Computed values

Task: estimate the r²SCAN+rVV10 result for SiMe3(NMe2) adsorbed on β-Si3N4(0001) with 6.0 NH2 and 6.0 NH per nm² (intact molecule, surface coverage 0.67 nm^-2) (remark: not checked against measurements).
Answer: adsorption energy, negative when adsorption is favourable -0.54 eV

Q: What does B3LYP-D4/C-PCM with 12 explicit outer waters give for aqueous [AsO2(HO2)(OH)]⁻ (tetrahedral, singlet, ligand bound by 1 O, protonated at O; ligand, in any protonation state: peroxide)?
A: The ⟨r(As–O_lig)⟩ is 1.822 angstrom, the mean bond length ⟨As–O_oxo⟩ is 1.663 angstrom, the average As–OH bond length is 1.748 angstrom, the number of hydrogen bonds accepted from the solute by outer-shell water molecules is 2 and the n_HB accepted from outer-shell waters is 6.

Task: estimate the transition-state theory on optB88-vdW//r²SCAN+rVV10 result for the reaction [C2H4O]H* + MoO2Cl2 → [C2H4O]MoO2Cl* + HCl at a full inhibitor layer of ethanol (bound by EtOH → C2H5O* + ½ H2; 4.2 per nm²), less one molecule per cell, on bare Pt(111) (1.67 nm² cell, gas at 10 Pa) (remark: not checked against measurements; a higher saddle may lie on the way; a lower path may exist; an unconfirmed saddle; with estimated vibrations).
Answer: log10(r_net / s⁻¹) per site at 250 °C, competing reactions neglected -1.0, log10(r_net / s⁻¹) per site at 400 °C, competing reactions neglected -0.8 and log10(r_net / s⁻¹) per site at 550 °C, competing reactions neglected -0.6

Task: estimate the r²SCAN+rVV10 result for an m-Hf₀.₅Zr₀.₅O₂ (111) slab in vacuum (P21/c, 5 cation layers) (Hf and Zr on alternating planes, each surface covered with 1 HCl per 49 Å² cell) (remark: not checked against measurements; sensitive to the arrangement of H).
Answer: mean bond length of Cl bound to 1 cation (at the face with the higher vacuum level) 2.50 Å, mean Bader charge of Cl bound to 1 cation (at the face with the higher vacuum level) -0.68 e, average M–O_2c bond length at the higher-vacuum-level surface 2.01 angstrom, average partial charge (Bader) of O with cation coordination number 2 at the higher-vacuum-level termination -1.28 e, average M–O_3c bond length at the higher-vacuum-level surface 2.13 angstrom and average partial charge (Bader) of O with cation coordination number 3 at the higher-vacuum-level termination -1.32 e